Calculated properties

| Crystal | Space group | Method | σ_abs/V for a small spherical nanoparticle in water at λ = 400–700 nm [μm²/μm³] | σ_abs/V for a small spherical nanoparticle in water at λ = 700–1350 nm [μm²/μm³] |
|---|---|---|---|---|
| WMo2 | Cmcm | r2SCAN | 9.2 | 4.9 |
| MgCuZn4 | Pmma | r2SCAN | 8.8 | 3.0 |
| SrMg5Ni2 | Immm | r2SCAN | 18 | 5.0 |
| Ti6GaGe | P-6m2 | r2SCAN | 15 | 5.0 |
| LaY2Cu2 | P4/mbm | r2SCAN | 26 | 4.4 |
| Fe4RhPd | F-43m | r2SCAN | 10 | 4.9 |
| Cu2MgAlTe4 | I-42m | r2SCAN+rVV10 | 1.9 | 15 |
| Y4IrAl | F-43m | r2SCAN | 16 | 6.1 |